DFT results

r2SCAN meta-GGA run on RaLi4B2N4 (space group C2/c) finished: electron mass (at 4° from the normal to the bc plane) = 0.42 m_e, electron mass (at 4° from c) = 0.57 m_e, electron mass (along b) = 0.64 m_e
r2SCAN+rVV10 run on TmN3O9 (space group P2_1/c) finished: hole mass (at 3° from c) = 5.9 m_e, hole mass (along b) = 12 m_e, hole mass (at 3° from the normal to the bc plane) = 23 m_e